Computed values

With vdW-DF2, we obtain for K₂ScSbTeS₃ [Pm, monoclinic] (remark: doubtful: it includes the strain energy of another functional's geometry) an enthalpy of mixing ΔH_mix from the P2/m end members K₂ScSbTe₄ and K₂ScSbS₄ of 34.09 meV/atom.
With r2SCAN+rVV10, we obtain for K₂ScSbTe₂S₂ [P2/m, monoclinic] (remark: doubtful: it includes the strain energy of another functional's geometry) an enthalpy of mixing ΔH_mix from the P2/m end members K₂ScSbTe₄ and K₂ScSbS₄ of 100.8 meV/atom.